DFT results

compound; space group; method; result
CaO₄PbRb₂; P2/m, monoclinic; GGA-PBEsol; bulk elastic modulus 74 GPa
FeMn₃; Pm-3m, cubic; GW (G0W0@PBEsol); theoretical E_gap 0.00 eV
Ga₃HfN₃Zr₅; Cm, monoclinic; HSE; N(E) within ~0.4 eV of EF 0.308 states/eV per atom
C₃Cd₂N₆Sr; C2/m, monoclinic; r²SCAN; me* 0.68 m_e